Computed values

formula & symmetry & method & K_0 [GPa] \\
\hline
Zr3Pd2Si3 & Cmcm & PET-OMat-S (machine-learned potential) & 152 \\
Nb-Co-Al compound Nb2Co4Al3 & P-3m1, no. 164 & r²SCAN & 176 \\
Ca2LaPt2PdGa3 & Amm2, no. 38 & GGA-PBEsol & 73 \\
CrBr2 (chromium bromide) & C2/m, no. 12 & rVV10 & 21 \\